Calculated properties

Calculations on Al2ScPd2 (#12) with DFT (LDA) yield an electronic DOS in a window of about ±0.2 eV centered on the Fermi energy of 0.395 states/eV per atom.